Crystal	Space group	Functional	Crystallographic density Dx [g/cm3]	Decomposition energy (negative if stable) [meV per atom]	Cohesion energy [eV per atom]	N(EF) [per eV per atom]
Co2Pt5Cu	I4/mmm	DFT-r2SCAN	17.26	20	5.36	0.87